DFT results

Ba$_{3}$MgIr$_{2}$O$_{9}$(11$\bar{2}$0) slab (No. 194) / r2SCAN meta-GGA / WF: 4.55 eV
AlTa$_{2}$O$_{6}$ (No. 136) / PBE0 / E$_{f}$: -2.93 eV per atom
La$_{4}$Bi$_{2}$O (No. 139) / r2SCAN+rVV10 / a* − b*: -1.7
NiAs-type PtBi / r2SCAN meta-GGA / bulk modulus B$_{0}$: 119 GPa
Mg$_{3}$SeS$_{2}$(01$\bar{1}$2) slab (No. 164) / r2SCAN meta-GGA / surface energy: 0.45 J m-2
La$_{3}$ZnGa$_{2}$(0001) slab (No. 164) / r2SCAN meta-GGA / surface energy: 0.91 J m-2
ZnAlSbTe (No. 160) / PBEsol, with HSE06's band energies / μ$_{w}$ (n-type): 77 cm²/(V s) / μ$_{e}$ ∥ c in a uniaxial crystal: 1500 cm²/(V s)
CuGaSnSe$_{4}$ (No. 82) / r2SCAN meta-GGA / bulk modulus B$_{0}$: 39 GPa
Rb3Se5 (P1) / r2SCAN meta-GGA / theoretical density: 3.70 g cm⁻³ / energy relative to competing phases: 45 meV atom⁻¹ / cohesive energy: 2.72 eV per atom
BiGa$_{2}$Te$_{4}$ (No. 126) / r2SCAN+rVV10 / average volume per atom: 32.9 Å3/atom
Sc$_{2}$BC$_{2}$ (No. 139) / r2SCAN meta-GGA / E$_{f}$: -0.69 eV per atom
CoCr$_{2}$Se$_{4}$ (No. 12) / r2SCAN meta-GGA / theoretical density: 5.98 g cm⁻³ / energy relative to competing phases: 35 meV atom⁻¹ / cohesive energy: 3.79 eV per atom
MnCoGa (No. 107), j: 0.64, double counting: fixed, bands: r2scan, kelvin: 600 / r2SCAN+DMFT at 600 K with J = 0.64 eV and a fixed double counting / relative change in resistivity for a tenfold reduction in the assumed scattering rate: 7 % / DMFT-calculated S²/ρ in the PM phase at 600 K: 0.6 μW/(cm K²) / paramagnetic DMFT electronic thermal conductivity at 600 K: 9.3 W/m·K
MgBeSe2 (I-42d) / r2SCAN meta-GGA / modulus of elasticity in shear: 30 GPa / Young modulus: 78 GPa
Zr$_{6}$C$_{2}$N(100) slab (No. 136) / r2SCAN meta-GGA / surface energy: 2.19 J m-2
Sc$_{3}$IrAl$_{3}$Si$_{2}$(10$\bar{1}$0) slab (No. 189) / r2SCAN meta-GGA / surface energy: 1.54 J m-2
CaO (No. 194) / HSE06 hybrid DFT / theoretical bandgap energy: 4.61 eV [lab value: CaO (rocksalt, Fm-3m): band gap = 6.9 eV]
La$_{2}$Zr$_{2}$O$_{7}$ (No. 227), element: La / r2SCAN, harmonic / one-dimensional root-mean-square displacement of lanthanum at 298 K from r2SCAN: 0.081 Å
CaAs$_{2}$O$_{6}$ (No. 162) / an optimally tuned hybrid with spin-orbit coupling / theoretical bandgap energy: 6.82 eV
Mg$_{2}$InSbN$_{4}$(010) slab (No. 31) / r2SCAN meta-GGA / valence band maximum below the vacuum level: 5.11 eV
Ca4SmO(BO3)3 (Cm) / r2SCAN, harmonic / softest optical mode frequency at the Γ point (r2SCAN, negative for an unstable mode): 26 cm^-1 / highest Γ-point phonon frequency without LO-TO splitting (r2SCAN): 1350 cm^-1 / lowest r2SCAN phonon frequency at zone-boundary points q = G/2 (negative if imaginary): 32 cm^-1 / r2SCAN most negative phonon frequency (0 if no imaginary modes): -26 cm^-1 / maximum phonon frequency (r2SCAN): 1361 cm^-1
K$_{2}$Sb$_{4}$S$_{7}$ (No. 15) / AMSET without the carriers' screening of phonons (r2SCAN's bands fitted to HSE06's, with spin-orbit coupling) / Fröhlich scattering fraction for electrons in the impurity-free crystal at 600 K: 91 % / AMSET n-type PF_best/PF_worst at 600 K and the optimal doping for the best axis: 105.6 / peak n-type thermoelectric power factor S²σ at 600 K along the most favorable axis, from AMSET: 10.3 μW/(cm K²) / n-type electrical conductivity from AMSET at a carrier density of 10¹⁹ cm⁻³ and T = 600 K: 9 S/cm / μ$_{e}$ (n = 10¹⁹ cm⁻³, 600 K, AMSET): 6 cm²/(V s)
GdNiSb (F-43m) / Meep, on r2SCAN with the gap of HSE06 / dense L/S contrast of the mask: 93.3 % / mask-induced best-focus difference between two pitches: 7.3 nm
LaAs$_{2}$ (No. 14) / TASK / theoretical E$_{g}$^dir − E$_{g}$ (TASK): 0.62 eV
Sr$_{5}$Ir$_{6}$O$_{18}$ (No. 204) / r2SCAN meta-GGA / mean interband contribution to Im ε between 800 and 2500 nm: 10.6 / ⟨σ$_{abs}$⟩/V over the 700–1350 nm band for a small sphere in H₂O: 16.7 μm² per μm³ / ⟨σ$_{abs}$⟩/V over the 400–700 nm band for a small sphere in H₂O: 7.7 μm² per μm³
CuHg$_{2}$AlSe$_{4}$ (No. 121) / HSE06 with spin-orbit coupling / SOC-included electronic gap at the HSE06 level: 0.78 eV / E$_{inv}$ (HSE06, negative for inverted bands): 0.87 eV / topological bandgap E$_{g}$,topo (HSE06): 0.00 eV
Y2Ge2O7 (P43212) / r2SCAN meta-GGA / clamped-ion permittivity ε$_{∞}$ computed with the r2SCAN functional: 3.49
LuSn$_{2}$ (No. 63) / Ziman's formula (on r2SCAN's electron-phonon coupling, with PBEsol's spin-orbit correction) / temperature coefficient of the phonon-limited resistivity at 300 K (r2SCAN, with any spin-orbit correction): 0.345 % per K
Co$_{13}$Pt$_{3}$ (No. 187) / DFT (PBEsol) / bulk modulus B$_{0}$: 246 GPa
CaCdSe$_{2}$(001) slab (No. 31) / r2SCAN+rVV10 / surface energy: 0.54 J m-2
Ba$_{2}$MgGe$_{2}$O$_{7}$ (No. 113) / r2SCAN+U / magnetic moment: 0.00 μB per atom
Fe$_{3}$Co (No. 123) / r2SCAN meta-GGA / modulus of elasticity in shear: 106 GPa / Young modulus: 270 GPa